First-principles data

compound, space group, system, method, remark, directionally averaged hole effective mass (harmonic mean) [m_0]
rhombohedral copper antimony disulphide (CuSbS2), "R3m, rhombohedral", -, mBJ, -, 0.347
orthorhombic CdAu2GeS4, "Pmn2_1, orthorhombic", "+1.6% (100) biaxial strain, out-of-plane dimension fixed", PBEsol, doubtful, 0.733